crystal, symmetry, theory, effective mass of electrons [m₀]
rhombohedral Mg₂CdZnS₄, R3m, mBJ, 0.30